Pt2Pd8Sn [P-1], neutral Pd vacancy (site 1 of 4), 33-atom cell | PBEsol | DOS within ~0.4 eV of EF 1.126 states/eV per atom
A15 triniobium tin [Pm-3n], Li on the Nb site, 1 in 24 | r2SCAN+SOC | DOS within ~0.4 eV of EF 0.931 states/eV per atom
Ti12AgIn3 [P4/mmm], neutral In vacancy (site 1 of 2), 32-atom cell | PBEsol | DOS within ~0.4 eV of EF 1.411 states/eV per atom
BeCdZn2S4 [Cm] | r2SCAN+D3(BJ)-ATM | calculated largest energy gap near the Fermi level 2.535 eV | calculated energy gap between occupied and unoccupied states 2.535 eV
MoPt2Cu [P4/mmm], Re substituting for Mo, 1 in 8 | PBEsol | substitution energy E_sub 0.41 eV
B19 VPt(001), 19.0 Å film | rev-vdW-DF2 (remark: doubtful: it includes the strain energy of another functional's geometry) | γ_surf 2.43 J m⁻²
W3VS7Te [P3m1], neutral W vacancy (site 3 of 3), 36-atom cell, from the pure elements | rVV10 | E_form 4.99 eV
W4Mn3Cr5Ge2Si2 [Fmm2] | LDA (remark: doubtful: it includes the strain energy of another functional's geometry) | excess enthalpy over a mechanical mixture of P4/mmm W2Mn4GeSi and P4/mmm W2Cr4GeSi 62.40 meV per atom
Pt2CuAl [P4/mmm], Mn on the Cu site, 1 in 8 | PBEsol | DOS within ~0.4 eV of EF 0.249 states/eV per atom | spin polarization near the Fermi level -10.62 % | M_tot per cell 4.011 μ_B | maximum site-projected spin moment 3.589 μ_B
KLi2Sb, (010)-oriented slab, about 14 Å thick (on the ordered crystal's own axes), with In for the outermost Li | TM | E_vac − E_VBM 4.07 eV
Ba3Au2Ge4(001) [C2/m], 9.0 Å film | PBEsol | workfunction 3.28 eV
ordered Sn0.125Ge0.6875Si0.1875 [Pm], neutral Si vacancy (next to 1 Ge, 1 Si and 2 Sn), 32-atom cell, from the pure elements | r2SCAN (remark: doubtful) | E_form 1.70 eV